Simulation summary

amorphous S₆₄Ge₃₆
functional: r²SCAN with HSE06's shift
remark: a learned potential made the glass
n(1550 nm): 2.190

amorphous Ga14Si6Te80
functional: r²SCAN with HSE06's shift
remark: a learned potential made the glass
n(1550 nm): 4.232

amorphous Se₅₃Ge₃₁Te₁₆
functional: r²SCAN with HSE06's shift
remark: a learned potential made the glass
n(1550 nm): 2.852

amorphous Te₄₄Se₂₉Ge₂₀As₇
functional: r²SCAN with HSE06's shift
remark: a learned potential made the glass
n(1550 nm): 3.288

amorphous Se₈₀Si₁₅Ge₅
functional: r²SCAN with HSE06's shift
remark: a learned potential made the glass
n(1550 nm): 2.294

amorphous Te₆₃Si₃₇
functional: r²SCAN with HSE06's shift
remark: a learned potential made the glass
n(1550 nm): 3.007

amorphous Ge₄₁Se₃₆Sb₂₃
functional: r²SCAN with HSE06's shift
remark: a learned potential made the glass
n(1550 nm): 4.453

amorphous Sb53Ge9Te38
functional: r²SCAN with HSE06's shift
remark: a learned potential made the glass
n(1550 nm): 5.535

amorphous As₄₀S₃₅Te₂₅
functional: r²SCAN with HSE06's shift
remark: a learned potential made the glass
n(1550 nm): 3.137

amorphous Ge₄₁Se₃₄As₂₅
functional: r²SCAN with HSE06's shift
remark: a learned potential made the glass
n(1550 nm): 3.962

amorphous Ge₄₈Se₃₂As₂₀
functional: r²SCAN with HSE06's shift
remark: a learned potential made the glass
n(1550 nm): 4.191

amorphous Te₃₉Se₃₈Sb₂₃
functional: r²SCAN with HSE06's shift
remark: a learned potential made the glass
n(1550 nm): 4.258

amorphous Se₆₃Si₂₉Ge₈
functional: r²SCAN with HSE06's shift
remark: a learned potential made the glass
n(1550 nm): 2.217

amorphous S₅₆Ge₄₄
functional: r²SCAN with HSE06's shift
remark: a learned potential made the glass
n(1550 nm): 2.642

amorphous Sb₄₉Se₃₈Ge₁₃
functional: r²SCAN with HSE06's shift
remark: a learned potential made the glass
n(1550 nm): 4.471

amorphous Te₄₇S₂₁Sb₁₇Ge₁₅
functional: r²SCAN with HSE06's shift
remark: a learned potential made the glass
n(1550 nm): 3.613

amorphous Ge₂₈Sb₂₇Te₂₃Se₂₂
functional: r²SCAN with HSE06's shift
remark: a learned potential made the glass
n(1550 nm): 4.713

amorphous Ge₄₇S₃₀Te₁₄In₉
functional: r²SCAN with HSE06's shift
remark: a learned potential made the glass
n(1550 nm): 4.124

amorphous Sb₄₁Se₃₂Ge₂₇
functional: r²SCAN with HSE06's shift
remark: a learned potential made the glass
n(1550 nm): 4.695

amorphous Ge₃₂Se₂₅Te₂₄S₁₉
functional: r²SCAN with HSE06's shift
remark: a learned potential made the glass
n(1550 nm): 2.886

amorphous Sb₅₉Se₃₁Te₁₀
functional: r²SCAN with HSE06's shift
remark: a learned potential made the glass
n(1550 nm): 4.870

amorphous Sb53Te22S18Se7
functional: r²SCAN with HSE06's shift
remark: a learned potential made the glass
n(1550 nm): 4.634

amorphous Sb₅₅S₁₇Te₁₇Se₁₁
functional: r²SCAN with HSE06's shift
remark: a learned potential made the glass
n(1550 nm): 4.757

amorphous Sb₅₃Te₃₀As₁₀S₇
functional: r²SCAN with HSE06's shift
remark: a learned potential made the glass
n(1550 nm): 5.374